DFT results

According to rVV10, Nb₃Se₂Te₄ [P3m1] (at 4 GPa) has a V/N of 24.7 Å³ per atom.
According to DFT (r2SCAN), CaCo₂Si₂ [I4/mmm] (-1.2% biaxial strain in the (001) plane) has a V/N of 14.6 Å³ per atom.
According to HSEsol, Sn4CO [P2/m] has a V/N of 19.1 Å³ per atom.
At the SevenNet-l3i5 (machine-learned potential) level, WVZrSnS8 [P-1] shows a V/N of 21.7 Å³ per atom.